Computed values

| formula | case | functional | remark | result |
|---|---|---|---|---|
| isolated neutral Ag–I diatomic system | lowest electronic state found, relative to the separated-atom limit | scalar-relativistic Hartree-Fock | not checked against measurements | two-body interaction energy at 1.4 Å separation 49.07 eV; two-body interaction energy at 1.5 Å separation 31.91 eV; two-body interaction energy at 1.6 Å separation 20.63 eV; two-body interaction energy at 1.8 Å separation 8.047 eV; two-body interaction energy at 2 Å separation 2.268 eV; two-body interaction energy at 2.2 Å separation -0.361 eV |
| SiO2 in non-crystalline form | one N2 molecule, most stable site in a single supercell, center 3.4 Å from the nearest unperturbed host atom, shortest guest–host distance d(N–O) = 3.27 Å, static | r2SCAN+rVV10 | a learned potential made the glass | highest harmonic vibrational wavenumber of the guest in the rigid glass 2490 1/cm; harmonic wavenumber ν̃ of the 2nd highest guest mode in a rigid glass matrix 80 1/cm; guest harm. vib. freq. (3rd highest, glass fixed) 60 1/cm; guest harm. vib. freq. (4th highest, glass fixed) 50 1/cm; guest harm. vib. freq. (5th highest, glass fixed) 40 1/cm |